| Crystal | Case | Functional | Remark | Result |
|---|---|---|---|---|
| rock-salt magnesium oxide | point defect S_O, charge 0, atom: O with 6 Mg at 1.97 to 2.13 Å, 4.2 Å from the defect | r²SCAN ΔSCF | such values missed their lab check | O 1s BE shift vs. pristine crystal 0.17 eV; initial-state O 1s binding-energy shift with respect to the pristine crystal 0.13 eV; final-state contribution to the O 1s core-level shift relative to the perfect crystal 0.04 eV |
| perovskite SrTiO3 with 1 Ti vacancy and 2 O vacancies in 8 formula units | lowest arrangement found, stress-free, space group P1, pseudocubic axes a ≤ b ≤ c | DFT-LDA | the same calculation in PBEsol on the r2SCAN+rVV10 structure missed its lab check | ε∞ along a 5.45; clamped-ion permittivity along the b axis 5.44; ε^∞_cc 5.44 |
| amorphous InGaZnO₄ | O atom (bonded to 1 Ga and 3 Zn; 2.98 Å from the defect) at an O vacancy (charge 0; the missing O was bonded to 2 Ga and 1 Zn; nearest metals In at 2.1 Å, Zn at 2.1 Å, Ga at 2.2 Å, Ga at 2.9 Å and In at 3.2 Å) | HSE06 on r²SCAN geometries | such values missed their lab check; a learned potential made the glass | ¹⁷O C_Q -3.72 MHz |
| neutral Ne atom interacting with a neutral Y atom in vacuum | lowest-energy spin-unrestricted solution found | scalar-relativistic ωB97M-V | unlike r2SCAN's | difference between the numbers of majority- and minority-spin electrons at 0.9 Å 1 |
| clean (110) surface of molybdenum | full inhibitor layer of acetylacetone (enol) (bound by Hacac → C5H7O2* + ½ H2), A = 1.54 nm², θ = 3.3 molecules nm⁻² | r²SCAN+rVV10 | this form may be reached only by further steps | diameter of the largest gap after removing the most weakly bound molecule 2.8 Å; fraction of surface area covered by the molecules' vdW spheres 0.97; diameter of the largest opening between the molecules 0.9 Å; mean z_top of the molecules above the surface 4.3 Å |
| In_3/α-cristobalite SiO₂(101) with 4.9 single Si–OH groups per nm² | lowest-lying isomer found, unreacted with the support | r²SCAN+rVV10 | this method missed its lab check; may include a change of the surface itself | Eb/n relative to isolated adatoms (positive = attractive) 0.59 eV; energy cost of splitting off one atom as an isolated adatom 0.97 eV; Eb = (E_slab + n E_atom − E_cluster/slab)/n 1.27 eV |
| bare Cu(111) | full inhibitor layer of hexanethiol (bound by HexSH → C6H13S* + ½ H2), 1.48 nm² cell, 6.1 molecules per nm² | RPBE//r²SCAN+rVV10 | r2SCAN+rVV10 missed its lab check on layers' densities and losses | mean ΔEr per molecule 0.17 eV; ΔEr of re-attaching the weakest-held molecule 0.87 eV |
| hydroxylated monoclinic HfO₂ (-111) facet with 2.3 terminal OH and 2.3 μ-OH groups per nm² | surface O atom (bonded to H and Hf, and to Si of the adsorbate; donating an H bond to Cl; 0.1 Å above the adsorbate-free surface's top heavy atom) beside reacted SiCl4 (split into Cl3Si (on Hf and O) and Cl (on Hf)), θ = 0.76 nm⁻² | r²SCAN on r²SCAN+rVV10 geometries | other products may be lower | ground-state QTAIM charge of O -1.52 e; Bader charge on O in the core-hole state, including the charge of the hole -0.94 e |
| bimolecular oxidative-addition reaction between RhCl(PF₃)₂(g) and CH₄(g) producing RhH(CH₃)Cl(PF₃)₂(g) | - | PBE0-D3(BJ)//ωB97X-D3(BJ) | the same calculation in ωB97M-V missed its lab check on activation energies; part of the path wasn't followed, so the barrier may be higher | 298 K activation enthalpy for the singlet channel measured from the separated-reactant asymptote 53.8 kJ mol⁻¹ |
| amorphous In-Ga-Zn oxide (In:Ga:Zn = 3:1:1) | O atom (bonded to 2 In and 1 Zn; 3.52 Å from the defect) at an O vacancy holding one H (charge -1; as H on metal; the missing O was bonded to 2 In and 1 Zn; nearest metals Ga at 1.1 Å, Zn at 1.8 Å, Zn at 2.0 Å, In at 3.3 Å and Zn at 3.4 Å) | r²SCAN | such values missed their lab check; a learned potential made the glass; it may ionize in a larger cell; metals trap two of the electrons, and in HSE06 such forms are almost never as stable as charge +1 | ¹⁷O C_Q 4.41 MHz; η (EFG) 0.34 |
| Ru(CO)₄* + O* → Ru(CO)₃* + CO₂* step on the (0001) surface of Ru | - | RPBE//rev-vdW-DF2 | only an estimate, as no saddle converged | activation energy relative to the separately adsorbed reactants 1.67 eV |
| Si(111) with one H bonded to every outermost Si atom | etch step (*Si)SiH(OH)2 + HF(g) + H2O(g) → *SiH + H2O(g) + SiHF(OH)2(g) (HF breaking the last Si-Si back bond, with H2O as the proton's relay), 1.15 nm² surface cell | r²SCAN+rVV10 | this method missed its lab check on barriers; a lower path may exist | Ea from the adsorbed state 1.73 eV; TS energy relative to separated reactants 0.60 eV; energy barrier of the back reaction from the adsorbed products 2.54 eV |
| gas-phase reaction GeCl3(OH) → GeCl3 + OH | - | a collision-limit estimate on ωB97M(2)//PBE0-D3(BJ) | not checked against measurements | upper-bound log10 k(p→∞) at 200 °C, with k in s⁻¹ -28.2; upper-bound log10 k(p→∞) at 300 °C, with k in s⁻¹ -20.2; upper-bound log10 k(p→∞) at 400 °C, with k in s⁻¹ -14.6 |
| amorphous Ga₂O₃ | O atom (bonded to 4 Ga; to 3 Ga without the defect; 3.86 Å from the defect) at an O vacancy (charge +2; the missing O was bonded to 3 Ga; nearest metals Ga at 1.7 Å, Ga at 2.0 Å, Ga at 2.0 Å, Ga at 3.0 Å and Ga at 3.5 Å) | r²SCAN | such values missed their lab check; a learned potential made the glass; includes a lasting rearrangement of the glass | ¹⁷O C_Q -3.12 MHz; η (EFG) 0.29 |
| the aqueous reaction HF + Sn(OH)3(OSi(OH)3) → Si(OH)4 + SnF(OH)3 | undissociated molecules at 1 mol/L in pure water, no explicit solvent | LC-ωPBE-D3(BJ)/SMD//B3LYP-D4 | checked against only a few measurements; the continuum hydrates HF too weakly | ΔG of reaction (25 °C) -30.2 kJ mol⁻¹ |
| H2 adsorbed on Rh(111) | - | rev-vdW-DF2 | - | shortest interfacial H–Rh bond, adsorbate H to surface Rh 1.67 Å; adsorbate H–H bond length 0.95 Å |